Compound	System	Method	Remark	Initial-state O 1s binding-energy shift (relative to its element's mean in the defect-free film) [eV]	Initial-state O 1s binding-energy shift (relative to the same atom without the defect) [eV]
amorphous InGaZnO4 generated with a cooling rate of 270 K/ps	O atom (bonded to 2 In and 1 Zn; 3.92 Å from the defect) at interstitial H (charge -1; as a hydroxyl; nearest metals Ga at 2.3 Å, Ga at 2.3 Å, Zn at 2.4 Å, Zn at 2.5 Å and In at 3.2 Å)	DFT-r2SCAN	not checked against measurements; a learned potential made the glass; metals trap two of the electrons, and in HSE06 such forms are almost never as stable as charge +1; includes a lasting rearrangement of the glass; without the cell's charged background, about 0.2 eV higher per unit of positive charge; with the core hole its sign may differ	-0.74	-0.07